DFT results

Q: What does r²SCAN+rVV10 give for the reaction Si-Si + H2 → Si-H + H-Si of one molecule with one Si-Si bond in amorphous hydrogenated silicon with 10 at.% hydrogen content (simulated as H$_{12}$Si$_{108}$) (at one 2.36 Å bond picked as typical, with the attacked Si bonded to 4 Si, and the leaving Si to 4 Si at angles of 88°, 102° and 111° to the bond, at the transition state) (remark: a learned potential made the glass; other bonds change too)?
A: The imaginary frequency ν‡ with the rest of the glass network frozen is 1023 cm⁻¹, the distance between the attacked and leaving Si atoms is 2.79 Å, the Si···H separation of the attacked centre and the guest molecule's attacking atom is 1.78 Å, the H···H distance (attacking atom of the molecule to transferred atom) is 1.19 Å and the separation between the departing silicon and the hydrogen being transferred is 1.74 Å.

Task: estimate the r²SCAN+rVV10 result for the reaction B-O + H2O → B-OH + H-O of one molecule with one B-O bond in Si$_{30}$B$_{8}$O$_{72}$ model of borosilicate glass with four B for every 15 Si (at one 1.36 Å bond picked as typical, with the attacked B bonded to 3 O, and the leaving O to 1 B and 1 Si at an angle of 125° to the bond, at the transition state) (remark: the glass is a bond-switching model).
Answer: imaginary frequency ν‡ with the rest of the glass network frozen 1073 cm⁻¹, leaving-group distance d(B–O_lg) at the attacked B 1.59 Å, B(attacked)–O(molecule) distance 1.55 Å, O–H distance (O from the molecule, H the transferred atom) 1.29 Å and separation between the departing oxygen and the hydrogen being transferred 1.18 Å

Q: What does r²SCAN+rVV10 give for the reaction Si-CH3 + H2S → Si-SH + CH4 of one molecule with one Si-CH3 bond in hydrogenated amorphous SiCN with 39 atomic percent hydrogen (simulated as Si$_{36}$N$_{22}$C$_{28}$H$_{54}$) (at one 1.87 Å bond picked for a low transition state, with the attacked Si bonded to 1 N and 3 C, and the leaving C to 3 H and 1 Si at angles of 111°, 111° and 112° to the bond, at the transition state) (remark: the glass is a bond-switching model; the highest of 2 saddles; a higher saddle may lie on the way)?
A: The imaginary frequency ν‡ with the rest of the glass network frozen is 302 cm⁻¹, the leaving-group distance d(Si–C_lg) at the attacked Si is 2.22 Å, the Si(attacked)–S(molecule) distance is 3.72 Å, the S–H distance (S from the molecule, H the transferred atom) is 1.97 Å and the separation between the departing carbon and the hydrogen being transferred is 1.22 Å.

Q: What does r²SCAN+rVV10 give for the reaction Si-OH + H2O → Si-OH + H2O of one molecule with one Si-OH bond in amorphous SiO2 with one OH group to six Si (modelled as Si36O75H6) (at one 1.62 Å bond picked for a low transition state, with the attacked Si bonded to 4 O, and the leaving O to 1 H and 1 Si at an angle of 114° to the bond, at the transition state) (remark: the glass is a bond-switching model; the highest of 2 saddles)?
A: The imaginary frequency ν‡ with the rest of the glass network frozen is 942 cm⁻¹, the leaving-group distance d(Si–O_lg) at the attacked Si is 1.76 Å, the Si(attacked)–O(molecule) distance is 1.86 Å, the O–H distance (O from the molecule, H the transferred atom) is 1.27 Å and the separation between the departing oxygen and the hydrogen being transferred is 1.15 Å.